DFT results

compound, symmetry, method, result
tetragonal Zr3CN2, I4/mmm, PBEsol, K_0 258 GPa
tetragonal Sc2GaN3, I4/mmm, mBJ, hole effective mass (harmonic mean over directions) 0.418 mₑ